DFT results

copper [Fm-3m, No. 225], ordered alloy formed by replacing 1 out of every 16 Cu atoms with Mo, Cu15Mo, no net charge, symmetry Im-3m, stretched along [110], other stresses zero by PBEsol (remark: not checked against measurements; earlier instabilities weren't tested) -> ideal tensile strength (ITS, first local maximum in true stress) 4.86 GPa, engineering tensile strain at peak stress 6.9 %, relative change in theoretical tensile strength σth vs. the pure host -14.4 %